Simulation summary

When BiMgTi(PO4)3 [R3c, no. 161] is calculated with r²SCAN, the ⟨V_Bader⟩(Bi) is 17.2 Å³, the ⟨V_Bader⟩(Mg) is 5.1 Å³, the ⟨V_Bader⟩(Ti) is 7.3 Å³, the ⟨V_Bader⟩(P) is 2.9 Å³ and the ⟨V_Bader⟩(O) is 15.1 Å³. When YSc4Pd5 [P4/mmm, no. 123] is calculated with r²SCAN, the electronic density of states at the Fermi level N(E_F) is 0.52 per eV per atom. We ran r²SCAN on BiSc6Se4 [Cmcm, no. 63] and found that its number of electrons in occupied 6s states per Bi atom is 1.6, its occupied Bi 6s band centre relative to E_F is -11.68 eV, its number of electrons in occupied 6p states per Bi atom is 4.0, its occupied Bi 6p band centre relative to E_F is -3.24 eV, its number of electrons in occupied 3d states per Sc atom is 2.0 and its occupied Sc 3d band centre relative to E_F is -2.47 eV. When Cs3Mn2Cl2F5 [I4/mmm, no. 139] is calculated with r²SCAN+U, the magnitude of the Cl quadrupole coupling constant is 14.6 MHz and the maximum chlorine nuclear quadrupole resonance (NQR) frequency is 7.30 MHz. We ran r²SCAN on TaRuIrZn [F-43m] and found that its electronic density of states at the Fermi level N(E_F) is 0.062 per eV per atom. We ran r²SCAN+rVV10 on C18H22N4O6 [P-1, no. 2] and found that its average C Bader charge is 0.48 e, its average H Bader charge is 0.20 e, its average O Bader charge is -1.26 e and its average N Bader charge is -1.34 e. When SrNbIr2Al [I-4m2] is calculated with r²SCAN, the real part of the dielectric function at 633 nm is 9.2 and the imaginary permittivity ε″ at 633 nm is 19. When CsMgScS3 [Cmcm, no. 63] is calculated with r²SCAN+rVV10, the DOS effective mass m_d* of the conduction band is 2.4 m_e, the effective density of states in the conduction band at 300 K is 9.6e+19 per cm³, the energy separation to the next conduction band is 0.45 eV, the hole eff. mass is 1.8 m_e, the effective hole mass for density of states calculations is 2.3 m_e and the N_V (300 K) is 9e+19 per cm³. We ran r²SCAN on MgCo6Ga5 [Immm, no. 71] and found that its resistivity × MFP, worst axis is 21.8 ×10⁻¹⁶ Ω m². When Ba2NiTe3O12 [R-3m, no. 166] is calculated with r²SCAN+U, the single-crystal elastic constant C11 is 202 GPa, the single-crystal elastic constant C12 is 40.9 GPa, the single-crystal elastic constant C13 is 44.1 GPa, the single-crystal elastic constant C33 is 167 GPa, the single-crystal elastic constant C44 is 28.6 GPa and the single-crystal elastic constant C14 is -1.0 GPa. We ran r²SCAN+U on Ag4CuF6 [P4/mnc, no. 128] and found that its average Ag Bader charge is 0.77 e, its average Cu Bader charge is 1.37 e and its average F Bader charge is -0.74 e. When AgWO4 [P2/c, no. 13] is calculated with r²SCAN, the Weiss constant θ is -48 K. When Sc3Au2In [P4/mmm] is calculated with r²SCAN, the NN Sc–Au separation is 2.90 Å and the NN Sc–In separation is 3.09 Å. When HfTiGe2Sb2 [P4mm] is calculated with r²SCAN, the electronic density of states at the Fermi level N(E_F) is 0.36 per eV per atom. When Rb2NpBr4Cl2 [C2/m] is calculated with r²SCAN+U, the average Rb Bader charge is 0.89 e, the average Np Bader charge is 2.23 e, the average Br Bader charge is -0.66 e and the average Cl Bader charge is -0.68 e. We ran r²SCAN on MgSc2HfN4 [P2/m, no. 10] and found that its electron effective mass m* is 0.26 m_e.